{"compound": "CuAu-I ordered InGaAs2", "space_group": "P-4m2", "method": "a fit to the RPA's screening (on r2SCAN's bands)", "inverse range of the screening [Å⁻¹]": 1.19}
{"compound": "Ca3Ti2O7", "space_group": "Cmc21", "method": "a fit to the RPA's screening (on r2SCAN's bands)", "inverse range of the screening [Å⁻¹]": 1.42}